Computed values

NdMnSi in P4/nmm, tetragonal was studied in DFT-r2SCAN, where its neodymium 5d density of states at the Fermi energy per eV per neodymium atom equals 0.22, its manganese 3d density of states at the Fermi energy per eV per manganese atom equals 0.21 and its silicon 3p density of states at the Fermi energy per eV per silicon atom equals 0.060.

BaPd2PtIn4 in R-3m, rhombohedral was studied in DFT-r2SCAN, where its electric field gradient (EFG) Vzz at platinum nuclei equals -1.84 ×10²¹ V/m² and its Pt-site field-gradient asymmetry parameter equals 0.00.

CaAu2Ga2 in I4/mmm, tetragonal was studied in DFT-r2SCAN, where its Au NQCC (absolute value) equals 150 MHz and its position of the highest-frequency peak in the gold NQR spectrum equals 75.0 MHz.

CaRh2RuO6 in R3, rhombohedral was studied in DFT-r2SCAN, where its calculated E_gap equals 0.16 eV.

Sr3CuN2 in C2/c, monoclinic was studied in DFT-r2SCAN, where its magnetic moment per atom equals 0.00 μ_B/atom.

cesium bismuth bromide perovskite was studied in r2SCAN + spin-orbit coupling, where its Seebeck tensor component Saa at 900 K without doping equals -553 μV K⁻¹ and its thermopower S (undoped, c direction, 900 K) equals 438 μV K⁻¹.

Within r2SCAN+rVV10, C20H28AuS6 in P-1, triclinic is found to have an electric field gradient (EFG) Vzz at gold nuclei of 14.6 ×10²¹ V/m², an Au-site field-gradient asymmetry parameter of 0.60, an Au NQCC (absolute value) of 193 MHz and a position of the highest-frequency peak in the gold NQR spectrum of 102 MHz.

Within DFT-r2SCAN, MnPtAu2 in I4/mmm, tetragonal is found to have an electric field gradient (EFG) Vzz at platinum nuclei of 8.19 ×10²¹ V/m² and a Pt-site field-gradient asymmetry parameter of 0.00.

NaHg2O2I in P6222, hexagonal was studied in DFT-r2SCAN, where its Hg NQCC (absolute value) equals 561 MHz and its position of the highest-frequency peak in the mercury NQR spectrum equals 281 MHz.

CeYCu2O2S2 in P4mm was studied in DFT-HSE06, where its calculated min. direct gap equals 2.52 eV.

Zr4FePt in P4/mcc, tetragonal was studied in DFT-r2SCAN, where its electric field gradient (EFG) Vzz at platinum nuclei equals -17.7 ×10²¹ V/m² and its Pt-site field-gradient asymmetry parameter equals 0.00.

Ge2Sb2S5 in P-3m1, trigonal was studied in r2SCAN + spin-orbit coupling (remark: The undoped crystal's own electrons and holes change the coefficient by 10 μV/K or more up to 10²⁰ per cm³ at 300 K, up to 10²⁰ at 600 K and up to 10²¹ at 900 K, and the second set's often at heavier doping and lower temperature too. Those values, of which some even have their sign reversed, hang on the overlap, and on giving electrons and holes the same relaxation time. r2SCAN can close a real gap. HSE06 gives these bands a gap of 0.07 eV), where its thermopower S (undoped, c direction, 900 K) equals -19 μV K⁻¹.

Within r2SCAN with HSE06 band edges, Ti on Zr's site in Pb2ZrTiO6 in P4mm (in the growth that favours it most) is found to have an E_form (EF at midgap) of -0.03 eV.

AuAl5Te8 in P-42m, tetragonal was studied in r2SCAN+rVV10, where its electric field gradient (EFG) Vzz at gold nuclei equals -2.77 ×10²¹ V/m², its Au-site field-gradient asymmetry parameter equals 0.00, its Au NQCC (absolute value) equals 36.6 MHz and its position of the highest-frequency peak in the gold NQR spectrum equals 18.3 MHz.

NbI3 in C2/c was studied in DFT-HSE06, where its calculated E_gap equals 1.10 eV.

The 197Au Mössbauer parameters of LaAuTe in P4/nmm, tetragonal was studied in r2SCAN+rVV10, where its nuclear quadrupole splitting of Au equals 2.13 mm/s, its electric field gradient (EFG) Vzz at gold nuclei equals 20.1 ×10²¹ V/m² and its Au-site field-gradient asymmetry parameter equals 0.00.

The 197Au Mössbauer parameters of Cs6Au2ClF3 in C2/m, monoclinic was studied in r2SCAN+rVV10, where its nuclear quadrupole splitting of Au equals 2.37 mm/s, its electric field gradient (EFG) Vzz at gold nuclei equals 22.2 ×10²¹ V/m² and its Au-site field-gradient asymmetry parameter equals 0.22.

Within DFT-r2SCAN, LaPt2CuGa in I-4m2, tetragonal is found to have an electric field gradient (EFG) Vzz at platinum nuclei of -19.9 ×10²¹ V/m² and a Pt-site field-gradient asymmetry parameter of 0.32.

TmCoSn in Pnma, orthorhombic was studied in DFT-r2SCAN, where its Weiss temperature neglecting the 4f magnetic moments equals -100 K.

Within DFT-r2SCAN, Mg3Ni2Ir3B in P-62m, hexagonal is found to have a position of the highest-frequency peak in the boron NQR spectrum of 0.099 MHz.

The Se_O defect in O0.4545Hf0.1818Si0.1818N0.1818 glass (averaged over sites) was studied in DFT-HSE06 (remark: this method failed its lab check in oxides; a learned potential made the glass; only 2 of 6 sites gave a value), where its Hubbard correlation energy U_eff of the center with charge 0 equals 3.32 eV.

The Ta_Zr defect in m-zirconia (defect formation energy minimized over growth conditions) was studied in r2SCAN with HSE06 band edges, where its charge-state 0 formation energy (EF at the VB maximum) equals 0.41 eV.

Within r2SCAN with HSE06 band edges, the Hf_Sc defect in cubic scandium oxide (Wyckoff position 24d at (0.29, 0, 0.25), chemical potential limit that minimizes the defect formation energy) is found to have a charge-state +1 formation energy (EF at the VB maximum) of -4.51 eV.

Within r2SCAN + spin-orbit coupling, FePt9Zn2 in P4/mmm, tetragonal is found to have an orbital magnetic moment of iron with spins along c of 0.058 μB and a Fe orbital moment for magnetization along [110] of 0.055 μB.

IrPtGe2 in P21/m, monoclinic was studied in DFT-r2SCAN, where its electric field gradient (EFG) Vzz at iridium nuclei equals 12.1 ×10²¹ V/m², its Ir-site field-gradient asymmetry parameter equals 0.58, its Ir NQCC (absolute value) equals 239 MHz, its position of the highest-frequency peak in the iridium NQR spectrum equals 126 MHz, its electric field gradient (EFG) Vzz at platinum nuclei equals 14.8 ×10²¹ V/m² and its Pt-site field-gradient asymmetry parameter equals 0.99.

Within r2SCAN+rVV10, BaCaIr2Si2 in P4mm, tetragonal is found to have an electric field gradient (EFG) Vzz at barium nuclei of -10.8 ×10²¹ V/m², a Ba-site field-gradient asymmetry parameter of 0.00, a Ba NQCC (absolute value) of 61.5 MHz, a position of the highest-frequency peak in the barium NQR spectrum of 30.8 MHz, an electric field gradient (EFG) Vzz at calcium nuclei of -0.86 ×10²¹ V/m² and a Ca-site field-gradient asymmetry parameter of 0.00.

Within r2SCAN with HSE06 band edges, the Al_Ge defect in lithium calcium germanate (Li2CaGeO4) in I-42m, tetragonal (defect formation energy minimized over growth conditions) is found to have a charge-state 0 formation energy (EF at the VB maximum) of 1.50 eV and a charge-state -1 formation energy (EF at the VB maximum) of 3.31 eV.

The 193Ir Mössbauer parameters of Mg3Ir2PtIn3 in P-62m, hexagonal was studied in DFT-r2SCAN, where its nuclear quadrupole splitting of Ir equals 1.19 mm/s, its electric field gradient (EFG) Vzz at iridium nuclei equals 7.71 ×10²¹ V/m² and its Ir-site field-gradient asymmetry parameter equals 0.00.

Within r2SCAN+rVV10, Rb3Ag2HgCl9 in P-3m1 is found to have an electric field gradient (EFG) Vzz at mercury nuclei of -0.95 ×10²¹ V/m², a Hg-site field-gradient asymmetry parameter of 0.00, a Hg NQCC (absolute value) of 8.92 MHz and a position of the highest-frequency peak in the mercury NQR spectrum of 4.46 MHz.

Within r2SCAN + spin-orbit coupling, FeV3S6 in R-3, rhombohedral is found to have a magnetocrystalline anisotropy energy per unit volume of -0.32 MJ/m³ and an anisotropy energy E_ani of -0.087 meV per magnetic atom.

Within DFT-r2SCAN, LaPdAuSn in P-3m1, trigonal is found to have an electric field gradient (EFG) Vzz at gold nuclei of 4.79 ×10²¹ V/m², an Au-site field-gradient asymmetry parameter of 0.00, an Au NQCC (absolute value) of 63.4 MHz and a position of the highest-frequency peak in the gold NQR spectrum of 31.7 MHz.

LaMnPdSi2 in I-4m2, tetragonal was studied in r2SCAN + spin-orbit coupling, where its orbital magnetic moment of lanthanum with spins along c equals -0.002 μB, its orbital magnetic moment of manganese with spins along c equals 0.006 μB, its orbital magnetic moment of lanthanum with spins along the a axis equals -0.001 μB and its orbital magnetic moment of manganese with spins along the a axis equals 0.012 μB.